Relaxed structures from a DFT study of a free-standing 0.23 nm thick (100) film of HfN (Fm-3m); 1 atomic layer

They can include metastable forms, forms that only their symmetry keeps from distorting, and reference structures, such as a clean host or a free molecule. Many lattices were held, and may come from another functional.

A film (1 Hf and 1 N atoms), relaxed in PBEsol:
2
Lattice="3.1866 0 0 0 3.1866 0 0 0 15" pbc="T T F"
Hf 0 0 7.5
N 1.593 1.593 7.5

A film (1 Hf and 1 N atoms, spin-polarized), relaxed in r2SCAN:
2
Lattice="3.1866 0 0 0 3.1866 0 0 0 15" pbc="T T F"
Hf 0 0 7.5
N 1.593 1.593 7.5
